HSE06-D3(BJ)//r2SCAN+rVV10 with a ωB97M-V cluster correction gives the etch step (*O)2SiF2 + HF(g) + HF(g) → (*O)SiF3 + *OH + HF(g) (HF breaking the Si-O back bond, with a second HF as the proton's relay) on fluorine-terminated (0001) surface of α-quartz SiO2 (9.7 F atoms per nm²) (1.44 nm² cell) (remark: not checked against measurements; a better way to the gas may need less) a desorption energy E_des of the volatile product of 0.25 eV.